Calculated properties

With DFT (PBE), we obtain for W3MoRu2 [Amm2] (remark: doubtful: it includes the strain energy of another functional's geometry) a WMo–WRu mixing energy (Amm2 endmembers as reference) of 120.9 meV atom⁻¹.